First-principles data

MgCl2, sheet by PBE+D3(BJ) => IP 8.23 eV
LaAlO3 (lanthanum aluminum oxide) (R3m) by vdW-DF (remark: doubtful: it includes the strain energy of another functional's geometry) => enthalpy of formation -2.65 eV/atom [observed: LaAlO3 (perovskite, R-3c): formation enthalpy = -1801.6 kJ/mol (298 K)]
rutile GeO2 (P42/mnm) by PBE+D3(BJ) => calculated minimum direct energy gap 1.146 eV [observed: band gap = 4.68 eV (rutile)]
intermetallic PdNiPb (P4/nmm) by SevenNet-0 (machine-learned potential) => stiffness matrix element C11 134.8 GPa, stiffness matrix element C12 98.31 GPa, stiffness matrix element C13 105.1 GPa, stiffness matrix element C33 197.5 GPa, stiffness matrix element C44 -16.22 GPa